CdTe, Au_Cd by HSE06 (remark: spin-orbit coupling matters here, and is left out; less sure for a partly filled d or f shell) → charge-state transition level (0/1-) referenced to the VBM 0.38 eV, charge-state transition level (0/1-) under the CBM 1.19 eV; vs observed: CdTe (F-43m): defect level above the valence band 263 meV (for Au, acceptor, Cd site, photoluminescence), defect level above the valence band 263 meV (for Au, acceptor, substitutional on Cd site, photoluminescence)
alpha-GeSe [Pnma, No. 62], Ga_Ge by HSE06 (remark: a charge may not be stable; not checked against measurements) → charge-state transition level (1+/0) referenced to the VBM 0.43 eV, charge-state transition level (1+/0) under the CBM 0.93 eV, charge-state transition level (0/1-) referenced to the VBM 0.45 eV, charge-state transition level (0/1-) under the CBM 0.90 eV